Calculations on Pd2In3 in P-3m1 with r2SCAN with the coupling to phonons yield a Sommerfeld coefficient γ in r2SCAN, with any correction for spin-orbit coupling of 3.94 mJ/(mol K²).
Calculations on Hf2TcIr in Fm-3m with Eliashberg theory (on r2SCAN's linear response, with PBEsol's spin-orbit correction) yield a Sommerfeld coefficient γ in r2SCAN, with any correction for spin-orbit coupling of 1.44 mJ/(mol K²), a superconducting temperature by anisotropic Eliashberg theory in r2SCAN, with any correction for spin-orbit coupling of 0.0 K, an electron-phonon coupling λ in r2SCAN, with any correction for spin-orbit coupling of 0.08, a superconducting temperature by isotropic Eliashberg theory in r2SCAN, with any correction for spin-orbit coupling of 0.0 K, a product of λ and the phonons' mean square energy of 35.9 meV² and a logarithmic mean energy of the phonons that couple in r2SCAN, with any correction for spin-orbit coupling of 18.4 meV.
With r2SCAN with the coupling to phonons, we obtain for Ti₈ON₃ in No. 12 a Sommerfeld coefficient γ in r2SCAN, with any correction for spin-orbit coupling of 45.68 mJ/(mol K²).
Calculations on Ti₃ON in No. 161 with r2SCAN with the coupling to phonons yield a Sommerfeld coefficient γ in r2SCAN, with any correction for spin-orbit coupling of 11.21 mJ/(mol K²).
With Eliashberg theory (on r2SCAN's linear response, with PBEsol's spin-orbit correction), we obtain for MgPt₇ intermetallic in No. 225 a Sommerfeld coefficient γ in r2SCAN, with any correction for spin-orbit coupling of 32.05 mJ/(mol K²), a superconducting temperature by anisotropic Eliashberg theory in r2SCAN, with any correction for spin-orbit coupling of 0.8 K, an electron-phonon coupling λ in r2SCAN, with any correction for spin-orbit coupling of 0.47, a superconducting temperature by isotropic Eliashberg theory in r2SCAN, with any correction for spin-orbit coupling of 0.6 K, a London penetration depth without defects in r2SCAN, with any correction for spin-orbit coupling of 42 nm and a coherence length without defects in r2SCAN, with any correction for spin-orbit coupling of 596 nm.
Calculations on Rh3Te4 in C2/m with Eliashberg theory (on r2SCAN's linear response, with PBEsol's spin-orbit correction) yield a Sommerfeld coefficient γ in r2SCAN, with any correction for spin-orbit coupling of 11.13 mJ/(mol K²), a superconducting temperature by anisotropic Eliashberg theory in r2SCAN, with any correction for spin-orbit coupling of 1.4 K, an electron-phonon coupling λ of 0.53, a superconducting temperature by isotropic Eliashberg theory of 1.2 K, a spread of the superconducting gap over the Fermi surface in r2SCAN, with any correction for spin-orbit coupling of 59 % and a London penetration depth without defects in r2SCAN, with any correction for spin-orbit coupling of 76 nm.
Calculations on PtRhTe3 in R-3m with Eliashberg theory (on r2SCAN's linear response, with PBEsol's spin-orbit correction) yield a Sommerfeld coefficient γ in r2SCAN, with any correction for spin-orbit coupling of 10.95 mJ/(mol K²), a superconducting temperature by anisotropic Eliashberg theory in r2SCAN, with any correction for spin-orbit coupling of 2.6 K, an electron-phonon coupling λ of 0.71, a superconducting temperature by isotropic Eliashberg theory of 2.4 K, a London penetration depth without defects in r2SCAN, with any correction for spin-orbit coupling of 66 nm and a coherence length without defects in r2SCAN, with any correction for spin-orbit coupling of 168 nm.
With r2SCAN with the coupling to phonons, we obtain for Mg3TiNi2 in Fd-3m a Sommerfeld coefficient γ in r2SCAN, with any correction for spin-orbit coupling of 7.46 mJ/(mol K²).
Calculations on TaVC (tantalum vanadium carbide) in No. 156 with Eliashberg theory (on r2SCAN's linear response, with PBEsol's spin-orbit correction) yield a Sommerfeld coefficient γ in r2SCAN, with any correction for spin-orbit coupling of 2.30 mJ/(mol K²), a superconducting temperature by anisotropic Eliashberg theory in r2SCAN, with any correction for spin-orbit coupling of 0.0 K, an electron-phonon coupling λ of 0.18, a superconducting temperature by isotropic Eliashberg theory of 0.0 K, a product of λ and the phonons' mean square energy in r2SCAN, with any correction for spin-orbit coupling of 240 meV² and a logarithmic mean energy of the phonons that couple in r2SCAN, with any correction for spin-orbit coupling of 23.4 meV.
Calculations on Cu₃AsSe₄ in No. 121 with r2SCAN with the coupling to phonons yield a Sommerfeld coefficient γ in r2SCAN, with any correction for spin-orbit coupling of 5.35 mJ/(mol K²).
Calculations on HgSbP in P3m1 with Eliashberg theory (on r2SCAN's linear response, with PBEsol's spin-orbit correction) yield a Sommerfeld coefficient γ in r2SCAN, with any correction for spin-orbit coupling of 3.48 mJ/(mol K²), a superconducting temperature by anisotropic Eliashberg theory in r2SCAN, with any correction for spin-orbit coupling of 3.7 K, an electron-phonon coupling λ of 0.95, a superconducting temperature by isotropic Eliashberg theory of 3.8 K, a spread of the superconducting gap over the Fermi surface in r2SCAN, with any correction for spin-orbit coupling of 34 % and a London penetration depth without defects in r2SCAN, with any correction for spin-orbit coupling of 58 nm.
Calculations on Y3Pd20P6 in Fm-3m with r2SCAN with the coupling to phonons yield a Sommerfeld coefficient γ in r2SCAN, with any correction for spin-orbit coupling of 47.72 mJ/(mol K²).
With r2SCAN with the coupling to phonons, we obtain for Pd2Ge in I4/mmm a Sommerfeld coefficient γ in r2SCAN, with any correction for spin-orbit coupling of 2.55 mJ/(mol K²).
Calculations on W₂CoB₂ (tungsten cobalt boride) in No. 71 with Eliashberg theory (on r2SCAN's linear response, with PBEsol's spin-orbit correction) yield a Sommerfeld coefficient γ in r2SCAN, with any correction for spin-orbit coupling of 8.19 mJ/(mol K²), a superconducting temperature by anisotropic Eliashberg theory in r2SCAN, with any correction for spin-orbit coupling of 0.3 K, an electron-phonon coupling λ of 0.34, a superconducting temperature by isotropic Eliashberg theory in r2SCAN, with any correction for spin-orbit coupling of 0.1 K, a London penetration depth without defects in r2SCAN, with any correction for spin-orbit coupling of 55 nm and a coherence length without defects in r2SCAN, with any correction for spin-orbit coupling of 2957 nm.
With r2SCAN with the coupling to phonons, we obtain for molybdenum diphosphide in No. 36 a Sommerfeld coefficient γ in r2SCAN, with any correction for spin-orbit coupling of 1.43 mJ/(mol K²).
With Eliashberg theory (on r2SCAN's linear response, with PBEsol's spin-orbit correction), we obtain for WAl12 in Im-3 a Sommerfeld coefficient γ in r2SCAN, with any correction for spin-orbit coupling of 10.44 mJ/(mol K²), a superconducting temperature by anisotropic Eliashberg theory in r2SCAN, with any correction for spin-orbit coupling of 0.0 K, an electron-phonon coupling λ of 0.31, a superconducting temperature by isotropic Eliashberg theory in r2SCAN, with any correction for spin-orbit coupling of 0.0 K, a product of λ and the phonons' mean square energy in r2SCAN, with any correction for spin-orbit coupling of 268 meV² and a logarithmic mean energy of the phonons that couple of 25.3 meV.